DFT results

Task: estimate the LDA result for In6As5Sb (P-4m2).
Answer: bulk modulus 57 GPa

Task: estimate the r2SCAN result for lead on the zirconium site (Pb_Zr) (17-fold site) in Zr5Ga3O (P63/mcm) (1 in every 20 substituted).
Answer: lattice constant a 8.090 Å, lattice constant c 5.738 Å, mean distance from the doped site to its 2 nearest neighbours 2.834 Å and change in volume per atom 1.047 %

Task: estimate the r2SCAN result for SrLaAuGe(110) (F-43m) (5.3 Å slab).
Answer: surface energy 0.63 J/m2

Task: estimate the r2SCAN result for neutral boron in an interstitial position (B_i) in Zr3N (R-3c) (nitrogen-rich, 32 atoms/cell).
Answer: formation energy -0.65 eV